Calculated properties

At the PBE level, K₃VOS₃ (space group Cmc2₁, orthorhombic) shows a magnetic moment per atom of 0.00 μB per atom.